Computed values

crystal; case; functional; remark; long-range migration barrier from the deepest site (charge +2) [eV]
oxygen vacancy in low-density amorphous InGaZnO4 (5.53 g/cm³); averaged over samples; DD-PBE0; "a learned potential made the glass; not checked against measurements"; 1.48